Computed values

* Ti at the Σ9 (114)[1-10] symmetric tilt grain boundary in bcc Mo, substituting for Mo 3.6 Å from the boundary plane, one solute atom per 0.84 nm²: r²SCAN (remark: this method missed its lab check) solute segregation energy, referenced to a substitutional site in bulk Mo (negative values favour segregation) 0.18 eV